Computed values

DFT-HSE06 gives a Ga vacancy near the interface of Al2SiO5 on GaN(0001) (3.5 Å into the GaN from interface 1, the Ga face, (0001), of GaN against Al2SiO5, at a site bonded to 4 N, Fermi level at the VBM of GaN, against α-Ga) (remark: one site in one model; the defect moves or rebonds away from this site; includes a wider rearrangement of the stack; not converged with the cell's size; an unsure charge correction; a hybrid's energy for a metal is a doubtful reference; not checked against measurements) a formation energy (charge +4) of 0.88 eV.